Calculated properties

Within PBE+D3(BJ), InB7P8 in Pmm2 (at 1.5 GPa) is found to have a density of states within about 0.4 eV of the Fermi level of 0.091 states/eV per atom.
Within r²SCAN+rVV10, Sb in Cmce (2 GPa) is found to have a density of states within about 0.4 eV of the Fermi level of 0.282 states/eV per atom.
HfN₃TiV in P3m1 was studied in r²SCAN+rVV10, where its density of states within about 0.4 eV of the Fermi level equals 0.510 states/eV per atom.
Within r²SCAN, Si₃Sn in P3m1 (sheared by +3% between the [112̄0] and [0001] axes) is found to have a density of states within about 0.4 eV of the Fermi level of 0.143 states/eV per atom, an energy relative to the unstrained cell of 2.570 meV/atom and a shear stress of 1.172 GPa.